Computed values

Sc3ZnAl3Ge2 (space group P-62m, No. 189) was studied in PBEsol, where its bulk modulus K equals 95 GPa. BaHOAt (space group C2/m, No. 12) was studied in PBEsol, where its bulk modulus K equals 19 GPa. Within PET-MAD-S 1.6 (machine-learned potential), ScPt2In (space group P4/mmm) is found to have a bulk modulus K of 134 GPa. Within PET-OMat-S (machine-learned potential), NiCu2Si (space group I-4m2, No. 119) is found to have a bulk modulus K of 165 GPa.